At the WC level, a (11-20) slab of lanthanum zinc nitride La3ZnN (approximately 11 Å thick, indexed in the unit cell of the ordered structure) shows a vacuum work function of 1.3 eV.

According to PET-MAD-S 1.6 (machine-learned potential), BaCu4P2 [R-3m] has a Voigt–Reuss–Hill shear modulus of 25.09 GPa, an isotropic Young's modulus in the Voigt–Reuss–Hill (VRH) scheme of 68.61 GPa, an elastic stiffness c11 of 157.0 GPa, an elastic stiffness c12 of 67.42 GPa, an elastic stiffness c13 of 43.43 GPa and an elastic stiffness c33 of 154.1 GPa.

According to HSE06, Co substituting for Ir in Y4IrIn [F-43m] (1 in 4) has an electronic density of states near the Fermi level (within about 0.4 eV) of 0.621 states/eV per atom.

At the SOGGA level, a (110)-oriented surface of intermetallic SrCd2 [Imma] (8.5 Å thick film) shows a surface formation energy of 0.8 J m⁻².

According to BEEF-vdW, a (10-11)-oriented surface of intermetallic HfTa2Nb2 [R-3m] (11.7 Å thick film) has a vacuum work function of 3.9 eV.

At the GGA-PBEsol level, substitutional tellurium on the ruthenium site in FeSi-type RuSi [P213] (1 of 16 replaced) (remark: doubtful: the moment doesn't fit the electron count, so bands are partly filled on this k-mesh) shows a total spin moment ms of the cell of 0.765 μB and a maximum site-projected spin moment of 0.078 μB.

At the HSE06 level, a neutral missing rubidium atom (6-fold site) in rubidium iridium oxide Rb4IrO4 [C2/m] (pure-element reservoirs, 36-atom supercell) (remark: doubtful: it includes the strain energy of another functional's geometry) shows a formation energy of 2.3 eV.

According to HSE06, Ti4CuNiAl6 [P-3m1] (remark: doubtful) has an excess enthalpy over a mechanical mixture of P63/mmc Ti2NiAl3 and P63/mmc Ti2CuAl3 of 1.718 meV atom⁻¹.

At the GGA-PBEsol level, a (110)-oriented surface of intermetallic MnFeCoPd [P4mm] (3.8 Å thick film) shows an electronic density of states near the Fermi level (within about 0.2 eV) of 0.709 states/eV per atom, a spin polarization near the Fermi level of -41.08 % and a maximum site-projected spin moment of 3.782 μB.

According to GGA-PBEsol, a (101) film of RhAuIn4 (about 7 Å thick ({111} on the underlying cubic axes), with Tl for the outermost In) has a calculated band gap of 0.0 eV.

According to PBEsol+D3(BJ), a (11-20)-oriented surface of ordered Ba0.5Sr0.5Te [R3m] (9.4 Å thick film) has an ionization energy of 4.1 eV.

At the r²SCAN level, substitutional antimony on the tellurium site in Cu2Al2S3Te [C2] (1 of 4 replaced) shows a lattice parameter a of 12.04 Å, a unit-cell edge length b of 5.487 Å, a cell parameter along the c axis of 5.488 Å, an average distance from the dopant site to its 4 nearest neighbors of 2.557 Å and a relative change in mean atomic volume of 0.245 %.

At the r2SCANh level, thortveitite-type Sc2Ge2O7 shows a calculated largest spacing between adjacent energy levels near the Fermi level of 6.138 eV and a calculated gap between the highest occupied and lowest unoccupied levels of 6.138 eV.

At the optB88-vdW level, a (100)-oriented surface of intermetallic Mg4CuZn [I422] (9.8 Å thick film) (remark: doubtful: it includes the strain energy of another functional's geometry) shows a surface formation energy of 0.9 J m⁻².

At the PET-OMat-S (machine-learned potential) level, the vanadium niobium tantalum carbide V2NbTa2C5 [I4/mmm] shows an elastic stiffness c44 of 143.5 GPa, a Hill-averaged Poisson ratio of 0.250, a longitudinal acoustic velocity (polycrystalline average) of 7.374 km/s, a polycrystalline shear wave velocity of 4.256 km/s and a Debye temperature from elastic wave velocities of 641.7 K.

According to LDA, substitutional tellurium on the antimony site (site 1 of 3) in ordered InP0.625Sb0.375 [Pm] (1 of 6 replaced) (remark: doubtful: it includes the strain energy of another functional's geometry) has a substitutional energy of -0.1 eV.